Simulation summary

Sn₄Mn₄YLa₂ (Immm), at 6 GPa by r2SCAN (remark: not the ground state) → magnetic moment 1.5 μB per atom
Ni₂NpGe₂ (I4/mmm) by HSE06 (remark: not the ground state) → magnetic moment 0.7 μB per atom
Ni₂Pt₅Co₂Pd (P2/m) by r2SCAN → magnetic moment 0.8 μB per atom
AlFe₃Ge₂ (P6/mmm) by PBEsol → magnetic moment 0.7 μB per atom
NiSn₂F₆ (P3̄), spins ferromagnetic by r²SCAN+rVV10 → magnetic moment 0.2 μB per atom
VBiCl₆ (R3̄) by TPSS → magnetic moment 0.2 μB per atom
BaMn2Ge2 (I4/mmm), spins ferromagnetic by vdW-DF2 → magnetic moment 0.9 μB per atom
CoW₅ (Cmmm), -2.25% uniaxial strain along [100] by r2SCAN → magnetic moment 0.4 μB per atom
MnSn₂Se₃S₃ (Cm), +0.5% biaxial strain in the (001) plane by r²SCAN+rVV10 → magnetic moment 0.3 μB per atom
AgAuMn (I4mm) by LDA → magnetic moment 1.3 μB per atom
NiMg₃O₄ (Cmmm) by HSE06 → magnetic moment 0.0 μB per atom
BiTl2FeO6 (R3) by TASK (remark: not the ground state) → magnetic moment 0.5 μB per atom
SmCoGe (P4/nmm), on the lattice of SmCoSi by mBEEF → magnetic moment 2.1 μB per atom
Cs2Li2RhO4 (Immm) by mTASK → magnetic moment 0.1 μB per atom
Ni₄PdCo₃ (C2/m), at 10 GPa by r2SCAN → magnetic moment 1.1 μB per atom
UBi2 (P4/nmm) by TASK (remark: not the ground state) → magnetic moment 0.7 μB per atom
CoCu11 (C2/m), +1.5% biaxial strain in the (010) plane by r2SCAN → magnetic moment 0.2 μB per atom
Ni₄PdCo (Pm) by PBEsol → magnetic moment 0.8 μB per atom
V₂ZrTe₄ (Cm) by r2SCAN → magnetic moment 0.0 μB per atom
Cu₄Sc₃ (I4/mmm), +1.6% biaxial strain in the (001) plane by PBEsol → magnetic moment 0.1 μB per atom
GaCrB₂O₆ (R3̄), spins parallel by AM05 → magnetic moment 0.3 μB per atom
NiCo₄ (Immm), -1.6% biaxial strain in the (100) plane by PBEsol → magnetic moment 1.4 μB per atom
FeSc₂SrO₆ (R3̄) by MVS → magnetic moment 0.4 μB per atom
Ga₂NiRh₃ (P3̄m1) by BEEF-vdW → magnetic moment 0.2 μB per atom
GdSc2ZnN (P4/mmm), at 5 GPa by HSE06 → magnetic moment 1.5 μB per atom
VPt4Se10 (C2/m) by MVS → magnetic moment 0.1 μB per atom
Co2RuAl4 (R3m) by r2SCAN → magnetic moment 0.5 μB per atom
Cu₃Co₄Fe (Pmmm), +2% biaxial strain in the (100) plane by r²SCAN-L → magnetic moment 1.2 μB per atom
AlCo₄W (F4̄3m) by PBEsol+SOC (remark: doubtful) → magnetic moment 0.2 μB per atom
Ba2IrCoCd4 (Amm2) by LDA → magnetic moment 0.1 μB per atom
MnIr3Al2 (P-3m1), at 20 GPa by PBEsol → magnetic moment 0.7 μB per atom
Al₂Co₃Ti (P4/mmm) by PBEsol → magnetic moment 0.1 μB per atom